Simulation summary

| crystal | space group | case | method | result |
|---|---|---|---|---|
| monoclinic Rb2K2Ni2O5 | P21/c, no. 14 | - | PBE+U | lattice constant a 6.781 Å; length of lattice vector b 6.002 Å; c-axis lattice parameter 9.967 Å; conventional unit-cell parameter β 99.80 ° |
| hexagonal CoAg | P-6m2, no. 187 | alternating spin-up and spin-down (10-11) planes | revPBE | density of states N(E) averaged over approximately E_F ± 0.4 eV 1.418 states/eV per atom; maximum local spin moment 1.591 μB |
| delafossite AgInO2 | R-3m, no. 166 | -3.6% biaxial (10-10) strain at constant perpendicular cell length | DFT-PBEsol | mean nearest-neighbour distance 2.023 Å; shortest In–X distance (X in the first shell) 2.122 Å; longest center-to-vertex distance in the In coordination polyhedron 2.142 Å |
| hcp Pd | P63/mmc, no. 194 | - | PET-OMAD-S (machine-learned potential) | stiffness matrix element C44 28.78 GPa |